Q: What does ωB97X-D3(BJ) give for gas-phase Si2H6 activation by CoCl2 through oxidative addition to yield Co(SiH3)2Cl2?
A: The Hirshfeld charge on the Co in the first reactant is 0.44 e, the Si-Si distance (reacting bond in the second reactant) is 2.33 Å, the Si-Si Mayer bond order (reacting bond in the second reactant) is 0.95 and the Hirshfeld charge on the Si at the reaction site in the second reactant is 0.2 e.